{"compound": "tetragonal LiPN₂", "space_group": "I-42d, tetragonal", "system": "-0.5% biaxial strain in the (001) plane", "method": "r2SCAN", "electron effective mass [electron masses]": 0.44}
{"compound": "monoclinic ordered GeS₀.₂₅Se₀.₇₅", "space_group": "Pm, monoclinic", "system": "+3.6% biaxial strain in the (001) plane, other dimensions held", "method": "LDA", "electron effective mass [electron masses]": 0.26}
{"compound": "orthorhombic ordered In₀.₂₅Ga₀.₂₅Al₀.₅Sb", "space_group": "Pmm2, orthorhombic", "method": "r2SCAN+D4", "electron effective mass [electron masses]": 0.14}
{"compound": "orthorhombic ordered In₀.₄Ga₀.₄Al₀.₂N", "space_group": "Imm2, orthorhombic", "system": "+2% biaxial strain in the (001) plane, other dimensions held", "method": "LDA", "electron effective mass [electron masses]": 0.10}
{"compound": "Al6P5As", "space_group": "P3m1", "system": "at 3 GPa", "method": "rSCAN", "electron effective mass [electron masses]": 0.32}
{"compound": "trigonal InGa₂P₂As", "space_group": "P3m1, trigonal", "method": "r2SCAN", "electron effective mass [electron masses]": 0.08}
{"compound": "erniggliite (Tl₂As₂SnS₆)", "system": "+2.4% biaxial strain in the (0001) plane, other dimensions held", "method": "PBE", "electron effective mass [electron masses]": 0.63}
{"compound": "orthorhombic SrHfO₃ (strontium hafnate)", "space_group": "Imma, orthorhombic", "method": "LAK", "electron effective mass [electron masses]": 0.59}
{"compound": "monoclinic SnSi₅Ge₆", "space_group": "Cm, monoclinic", "system": "-0.5% uniaxial strain along [010]", "method": "PBEsol", "remark": "doubtful: the gap is so narrow that the bands may be inverted", "electron effective mass [electron masses]": 0.27}
{"compound": "trigonal Mg₅ZnO₆", "space_group": "P-3m1, trigonal", "method": "PBEsol", "electron effective mass [electron masses]": 0.38}
{"compound": "rock-salt lithium fluoride", "system": "+1.6% uniaxial strain along [001], other dimensions held", "method": "LDA", "electron effective mass [electron masses]": 0.96}
{"compound": "monoclinic CdSnO₃ (cadmium metastannate)", "space_group": "C2/m, monoclinic", "system": "+2.4% uniaxial strain along [010]", "method": "TPSS", "electron effective mass [electron masses]": 0.19}
{"compound": "tetragonal Ba₃HfTi₂O₉", "space_group": "P4/mmm, tetragonal", "method": "PBE", "electron effective mass [electron masses]": 0.66}
{"compound": "rhombohedral ordered Na₀.₅Li₀.₅NbO₃", "space_group": "R3, rhombohedral", "system": "+1.5% uniaxial strain along [0001]", "method": "PBE", "remark": "doubtful: the result may have an error that comes from the set-up or the analysis", "electron effective mass [electron masses]": 1.27}
{"compound": "hexagonal lanthanum oxysulfide", "space_group": "P-3m1, trigonal", "system": "+2.4% biaxial strain in the (10-10) plane, other dimensions held", "method": "PBEsol", "remark": "doubtful", "electron effective mass [electron masses]": 0.96}
{"compound": "monoclinic ordered W₀.₅Mo₀.₅SSe", "space_group": "Pm, monoclinic", "system": "-1.5% biaxial strain in the (001) plane", "method": "GFN1-xTB (tight binding)", "electron effective mass [electron masses]": 0.71}
{"compound": "SnS₂ (tin disulfide)", "system": "isolated sheet", "method": "PW91", "electron effective mass [electron masses]": 0.39}
{"compound": "trigonal Ga₂AlPAs₂", "space_group": "P3m1, trigonal", "system": "+1.5% biaxial strain in the (11-20) plane, other dimensions held", "method": "r2SCAN", "electron effective mass [electron masses]": 0.08}
{"compound": "orthorhombic PbZrO₃ (lead zirconate)", "space_group": "Pnma, orthorhombic", "method": "PBE", "electron effective mass [electron masses]": 0.39}
{"compound": "Cd4SeTe3", "space_group": "P3m1", "system": "+2% biaxial strain in the (0001) plane", "method": "PBEsol", "electron effective mass [electron masses]": 0.05}
{"compound": "trigonal GaAlBN₃", "space_group": "P3m1, trigonal", "method": "WC", "electron effective mass [electron masses]": 0.36}
{"compound": "orthorhombic LiAlTi₂O₆", "space_group": "Pmm2, orthorhombic", "system": "on the lattice of LiAlZr2O6", "method": "LAK", "remark": "doubtful: the cells may differ in a second way, such as a distortion that only some of them made, so their differences needn't come from the stated change", "electron effective mass [electron masses]": 2.25}
{"compound": "triclinic Ca₄HfN₄", "space_group": "P-1, triclinic", "system": "-1% biaxial strain in the (100) plane", "method": "PBEsol", "electron effective mass [electron masses]": 0.39}
{"compound": "trigonal ordered Si₀.₅Ge₀.₅", "space_group": "P3m1, trigonal", "method": "GFN1-xTB (tight binding)", "electron effective mass [electron masses]": 0.32}
{"compound": "tetragonal Pb₂ZrSnO₆", "space_group": "P4/mmm, tetragonal", "system": "on the lattice of Pb2TiSnO6", "method": "PBE", "electron effective mass [electron masses]": 0.27}
{"compound": "BaSnGe3O9", "space_group": "P-6c2", "system": "+2.4% biaxial strain in the (10-10) plane", "method": "PBEsol", "electron effective mass [electron masses]": 0.37}
{"compound": "monoclinic WSSe", "space_group": "Cm, monoclinic", "system": "+1.6% biaxial strain in the (100) plane", "method": "GFN1-xTB (tight binding)", "electron effective mass [electron masses]": 0.66}
{"compound": "trigonal Sc₂InN₃", "space_group": "P-3m1, trigonal", "system": "+1% uniaxial strain along [0001]", "method": "LDA", "electron effective mass [electron masses]": 0.51}
{"compound": "orthorhombic ordered W₀.₂₅Mo₀.₇₅Se₀.₅Te₁.₅", "space_group": "Imm2, orthorhombic", "method": "rVV10", "remark": "doubtful", "electron effective mass [electron masses]": 0.79}
{"compound": "Li2TiTeO6", "space_group": "R3", "method": "revTPSS", "electron effective mass [electron masses]": 0.99}
{"compound": "K2Sn2AsSb", "space_group": "P3m1", "system": "+2% uniaxial strain along [1-100]", "method": "PBE", "remark": "doubtful: the gap is so narrow that the bands may be inverted", "electron effective mass [electron masses]": 0.24}
{"compound": "rhombohedral CdScInO₄", "space_group": "R3m, rhombohedral", "method": "RPBE", "electron effective mass [electron masses]": 0.25}